crystal; symmetry; system; theory; remark; total magnetic moment per cell [μ_B]; largest local magnetic moment (spin contribution) [μ_B]
bismuth selenide (Bi₂Se₃); -; chlorine incorporated on the selenium sublattice (Cl_Se) (6-fold site) in a sheet, 8.33% Cl-doped, at an in-plane biaxial strain of +1%; HSE06; doubtful; 0.500; 0.044
InAl3N4; P3m1; neutral In vacancy, 32-atom cell; PBE; doubtful: the moment doesn't fit the electron count, so bands are partly filled on this k-mesh; 2.067; 0.369
GaAl₂PAs₂; P3m1, trigonal; neutral arsenic monovacancy (V_As) (next to 1 Al and 3 Ga), supercell of 24 atoms; PBEsol; doubtful; 0.330; 0.049
magnesium cadmium zinc oxide (MgCdZnO₃); P3m1, trigonal; neutral cadmium monovacancy (V_Cd), supercell of 24 atoms; PBEsol; -; 2; 0.245
Ba3In2O5F2; I4/mmm; Ti substituting for In, 1 in 4; PBEsol; doubtful; 0.124; 0.041
lithium copper aluminum oxide (LiCuAl₁₀O₁₆); P2/m, monoclinic; zinc incorporated on the aluminum sublattice (Zn_Al) (site 4 of 5), substituted fraction x = 1/10; PBEsol; -; 1; 0.614
Mg₄SnGeSi₂N₈; P1, triclinic; neutral magnesium-on-silicon antisite (Mg_Si) (site 2 of 2), supercell of 32 atoms; LDA; -; 0.000; 0.000
strontium aluminum gallium nitride (Sr₆AlGaN₆); P6̄, hexagonal; silicon incorporated on the nitrogen sublattice (Si_N) (next to 1 Ga), substituted fraction x = 1/12; PBE; -; 1; 0.183
zinc-blende indium arsenide; -; magnesium incorporated on the indium sublattice (Mg_In), x_Mg = 25%; PBE; doubtful; 0.341; 0.032
GeSi₃O₈; C2, monoclinic; aluminum incorporated on the silicon sublattice (Al_Si) (site 1 of 2), substituted fraction x = 1/6; revTPSS; -; 1; 0.153
cubic perovskite strontium titanate; -; lanthanum incorporated on the strontium sublattice (La_Sr), x_La = 14.3%; PBEsol; doubtful; 0.157; 0.021
Al₂CS; Cm, monoclinic; neutral aluminum monovacancy (V_Al) (3-fold site), 32-atom supercell, -1.6% in-plane biaxial strain, (112̄0)-oriented in the ordered crystal's frame; LDA; -; 0.999; 0.143
β-gallium(III) selenide; Cc, monoclinic; germanium incorporated on the gallium sublattice (Ge_Ga) (site 1 of 2), x_Ge = 8.33%; MS2; doubtful: the moment doesn't fit the electron count, so bands are partly filled on this k-mesh; 0.890; 0.112
BAl₃N₄; P4̄3m, cubic; mercury incorporated on the boron sublattice (Hg_B), substituted fraction x = 1/4; LDA; doubtful; 0.479; 0.025
In₂CS; P3m1, trigonal; titanium incorporated on the indium sublattice (Ti_In) (3-fold site), doped with 12.5% titanium, biaxially strained by +1% in the ordered crystal's own (0001) plane; PBE+U; doubtful: the moment doesn't fit the electron count, so bands are partly filled on this k-mesh; 0.672; 0.327
gallium aluminum nitride (Ga₇AlN₈); Cm, monoclinic; silicon incorporated on the nitrogen sublattice (Si_N) (site 2 of 6), substituted fraction x = 1/24; PBEsol; -; 1; 0.158
geikielite (magnesium titanate); -; phosphorus incorporated on the oxygen sublattice (P_O), x_P = 16.7%; r2SCAN; -; 1; 0.375
MgV2O6; Amm2; neutral O vacancy (3-fold site), 36-atom cell; PBEsol; doubtful: the moment doesn't fit the electron count, so bands are partly filled on this k-mesh; 1.778; 0.428
indium monotelluride (InTe); P6₃/mmc, hexagonal; arsenic incorporated on the tellurium sublattice (As_Te), substituted fraction x = 1/16; PBEsol+D3; doubtful; 0.016; 0.001
barium zirconium tin oxide (Ba₂ZrSnO₆); P4/mmm, tetragonal; nitrogen incorporated on the oxygen sublattice (N_O) (next to 2 Sn), x_N = 8.33%; mBJ; -; 1; 0.679
scandium indium nitride (Sc₄In₃N₇); R3̄m, rhombohedral; titanium incorporated on the scandium sublattice (Ti_Sc) (site 2 of 2), x_Ti = 25%; WC; doubtful; 0.156; 0.086
In₆Ga₂PAs₇; Pm, monoclinic; germanium incorporated on the arsenic sublattice (Ge_As) (site 2 of 7), substituted fraction x = 1/14; r2SCAN; doubtful: the moment doesn't fit the electron count, so bands are partly filled on this k-mesh; 0.519; 0.079
WMoS₂Te₂; P3m1, trigonal; neutral molybdenum-on-tellurium antisite (Mo_Te) (next to 3 Mo), supercell of 24 atoms; LDA; -; 2; 1.026
rhombohedral bismuth ferrite; R3c, rhombohedral; neutral bismuth monovacancy (V_Bi), supercell of 30 atoms; WC; -; 1; 3.692